DFT results

monoclinic LaAs2(12-1) surface (P21/c, no. 14), top layer La, then LaAs3, from the bulk band edges / r²SCAN+rVV10 / ionization energy: 3.70 eV
cubic Cs2PtH6(110) surface (Fm-3m, no. 225), top layer 2 H, then Cs2PtH2, from the bulk band edges / DFT (r2SCAN) / ionization energy: 5.73 eV
triclinic YPSe3S(011) surface (P-1, no. 2), top layer Se, then S, from the bulk band edges / r²SCAN+rVV10 / ionization energy: 6.06 eV
hexagonal La3AgSiS7(10-11) surface (P63, no. 173), top layer S (out of LaS), then half a plane of S, La and SiS, from the bulk band edges / DFT (r2SCAN) / ionization energy: 6.49 eV